Calculated properties

| Formula | System | Method | Remark | Energy relative to 0.667 rutile TiO2 + 0.167 corundum Al2O3 [meV per formula unit] |
|---|---|---|---|---|
| rutile TiO2 with 4 Al_Ti and 2 V_O per 12-f.u. cell | most stable configuration found, fully relaxed cell | HSE06 on r²SCAN+rVV10 geometries | not checked against measurements | 240.1 |